Calculated properties

Pm-3m ScPt(110) on P31c Si3N4(10-10) by r2SCAN+rVV10 -> shortest distance across 2.03 Å, interface dipole -0.727 eV
film of orthorhombic Ca3VN3(100) on trigonal SiO2(10-10) by r2SCAN+rVV10 -> shortest distance across 1.69 Å